Calculated properties

Q: What does PET-MAD-S 1.6 (machine-learned potential) give for CdZnSi (P-6m2)?
A: The GH is 7.46 GPa, the Young's modulus (Voigt–Reuss–Hill average) is 21.51 GPa, the c11 is 94.59 GPa, the c12 is 80.70 GPa, the c13 is 46.47 GPa and the c33 is 59.77 GPa.